compound & space group & system & method & result \\
\hline
SrCa$_2$ZnN & P4/mmm & neutral Va$_{Zn}$ defect, 30-atom supercell & PBEsol & near-Fermi-level density of states (DOS, window half-width ≈ 0.4 eV) 0.702 states/eV per atom \\
TiVO$_4$ & Pmma & (110) surface plane, 5.3 Å slab & HISS & maximum spin magnetic moment on a single atom 1.490 Bohr magnetons \\